Calculated properties

Σ3 (111)[1-10] symmetric tilt grain boundary of CsCl-structured NiAl with substitutional Co on Al sites, 1.76 at/nm² of solute by DFT-r2SCAN (remark: not checked against measurements) => segregation energy at the most favorable site relative to the corresponding bulk NiAl site, negative if segregating -0.07 eV